Within EAM (force field), Ag3 Mo5 (space group Cmm2) is found to have a mean atomic volume of 16.5 Å³/atom.
Co1 Fe1 Ga1 V1 (space group F-43m) (+0.8% uniaxial strain along [001]) was studied in WC, where its magnetic moment per atom equals 0.24 μB per atom.
VCrPt6 (space group P-6m2) was studied in MACE-MPA-0 (machine-learned potential), where its ΔH_f equals -0.32 eV/atom.
Within PET-OMat-S (machine-learned potential), Mo8 Sn1 (space group I4/mmm) is found to have an elastic tensor component C11 of 266.0 GPa, an elastic tensor component C12 of 237.8 GPa, an elastic tensor component C13 of 161.4 GPa, an elastic tensor component C33 of 275.5 GPa and an elastic tensor component C44 of 47.27 GPa.
Within mBEEF, Ca1 Co2 Mg1 Si2 (space group P-3m1) is found to have a density of states N(E) averaged over approximately E_F ± 0.2 eV of 0.397 states/eV per atom, a spin polarization near the Fermi level of 2.44 % and a maximum local spin moment of 0.687 μB.
At1 Cl2 I1 (space group P-1) was studied in PET-MAD-S 1.6+D3(BJ) (machine-learned potential) (remark: without LO-TO splitting), where its highest phonon wavenumber at q = 0 (without LO–TO splitting) equals 277 cm⁻¹.
Within MS-PBEl, Au1 Li2 (space group Immm) is found to have a mean atomic volume of 15.1 Å³/atom.
Within DFT (LDA), rock-salt NaCl (space group Fm-3m) is found to have an average electronic part of the relative permittivity of 2.670, a directionally averaged long-wavelength refractive index of 1.634 and a birefringence (n_e − n_o) of 0.000. In experiments on it, the electronic permittivity is 2.3 (NaCl type) and the refractive index is 1.53 (visible light).
BeZn5S4Te2 (space group P3m1) was studied in HSEsol, where its theoretical VBM–CBM gap equals 1.16 eV.
Cu2CdSiS4 (space group I-42m) was studied in DFT-HSE06, where its absorption edge at α = 10 μm⁻¹ equals 3.732 eV, its reflectance at 589 nm equals 18.58 %, its real refractive index (589 nm) equals 2.515, its Im(ñ) at 589 nm equals 0.000, its real refractive index (193 nm) equals 2.414 and its Im(ñ) at 193 nm equals 1.529.
Within DFT-HSE06, NaLa2TaO6 (space group P21/c) (-1.5% biaxial strain in the (001) plane) is found to have a theoretical lowest direct band-gap energy E_dir of 5.903 eV, a strain-induced change in total energy of 4.345 meV/atom and an average in-plane stress (tensile positive) of -3.069 GPa.
ReNiSn (space group F-43m) (on the lattice of MnNiSn) was studied in DFT (LDA), where its density of states N(E) averaged over approximately E_F ± 0.2 eV equals 1.853 states/eV per atom, its average v_F equals 1.286 10⁵ m/s, its spin polarization near the Fermi level equals -37.56 % and its maximum local spin moment equals 0.622 μB.